Task: estimate the PBEsol on r²SCAN+rVV10 geometries result for an isolated slab with 8 metal-atom layers built from bulk ferroelectric Pca21 Hf0.5Zr0.5O2 in the (011) orientation (polar axis c, Hf and Zr in alternate planes, 1×2 cell, with 3 × (OH⁻ added on the positive face and H⁺ added on the negative face) per 75 Å² cell) (remark: not checked against measurements; includes the effect of the field from its faces' net charge; it may have no barrier to the lower form; rough, as the bare film leaves this phase; only metastable).
Answer: total-energy change per pair of compensating surface charges, relative to the bare film, with H2O consumed (negative if favored) -1.066 eV

Task: estimate the HSE06 on r²SCAN+rVV10 geometries result for a free-standing (001) film of 6 cation layers cut from polar orthorhombic (Pca21) ZrO2 (polar axis c, with 1 H2O taken up on each face and 1 × (H⁺ taken off on the positive face and H⁺ added on the negative face) per 27 Å² cell) (remark: not checked against measurements; rough, as the bare film leaves this phase).
Answer: reaction energy per cell of the bare film taking up H2O (negative when exothermic) -2.586 eV

Q: What does HSE06 on r²SCAN+rVV10 geometries give for a slab model of the tetragonal HfO2 (001) surface (P42/nmc, free-standing, 6 cation layers) (indexed on a 3.6 × 3.6 × 5.2 Å cell, with 4 H2O taken up on each face per 25 Å² cell) (remark: the same calculation in r2SCAN+rVV10 missed its lab check; the film left that phase as it relaxed, and what it became depends on the search)?
A: The total-energy change on adsorption per H2O added to the pristine slab (negative if stabilizing) is -0.931 eV.